1. Zn2Hg3Cd3Se8 (Cmm2): DFT (PBE) V/N 28 Å³ per atom
2. Ag4OS (P-43m): PBE+U V/N 22 Å³ per atom